Compound, Symmetry, Case, experiment, Theory, Remark, Result
CoPd, Pmma, pressure: 20 GPa, "CoPd (phase not stated) at ambient pressure: ordered moment 2 μB (for Co, neutron diffraction)", PBEsol+SOC, -, "density of states within about 0.2 eV of the Fermi level 1.032 states/eV per atom; largest spin moment on one atom 1.828 μB; largest orbital moment on one atom, in size 0.081 μB"
Ge3Si6C, Imm2, in the unit cell of Sn3Si6C, -, optB86b-vdW, -, density of states within about 0.2 eV of the Fermi level 0.057 states/eV per atom
TiPtTe4, P2/m, -, -, LDA (VWN), -, density of states within about 0.2 eV of the Fermi level 0.647 states/eV per atom
Zr3Sn3Ta2N2, Fmmm, -, -, r²SCAN, -, density of states within about 0.2 eV of the Fermi level 0.498 states/eV per atom
Zr4HfSiN2, P-6m2, -, -, LDA, -, density of states within about 0.2 eV of the Fermi level 0.600 states/eV per atom
TaPt3, I4/mmm, -, -, PBEsol, -, density of states within about 0.2 eV of the Fermi level 0.341 states/eV per atom; shear modulus (Hill average) 120.2 GPa; Young's modulus (Hill average) 316.8 GPa; elastic constant C11 409.6 GPa; elastic constant C12 251.4 GPa; elastic constant C13 222.8 GPa
Y2Ni3ZnGe4, P-4m2, at 12 GPa, -, PBEsol, -, density of states within about 0.2 eV of the Fermi level 0.324 states/eV per atom
Ni3Si4, C2/m, ε_biax = +2.4% in the (010) plane, -, PBEsol, "doubtful: the k-mesh, or the interpolation on it, may be too coarse", density of states within about 0.2 eV of the Fermi level 0.320 states/eV per atom
NiSnPd3Al, P-6m2, -, -, HSE12s, -, density of states within about 0.2 eV of the Fermi level 0.313 states/eV per atom
Co4Cu3Pd, P-6m2, -, -, LDA, -, density of states within about 0.2 eV of the Fermi level 1.194 states/eV per atom; spin polarisation near the Fermi level -72.26 %; largest spin moment on one atom 1.620 μB
Ni7Sn, P-6m2, in the unit cell of Ni7Ge, -, PBEsol, -, density of states within about 0.2 eV of the Fermi level 1.508 states/eV per atom; spin polarisation near the Fermi level -53.60 %; largest spin moment on one atom 0.435 μB; magnetocrystalline anisotropy (positive for an easy axis) -0.016 meV/atom; magnetocrystalline anisotropy per volume (positive for an easy axis) -0.240 MJ/m³; orbital moment of the most magnetic element 0.022 μB
Fe3Ni5, P4/mmm, pressure: 3 GPa, -, r²SCAN, -, density of states within about 0.2 eV of the Fermi level 0.602 states/eV per atom; spin polarisation near the Fermi level -57.29 %; largest spin moment on one atom 2.905 μB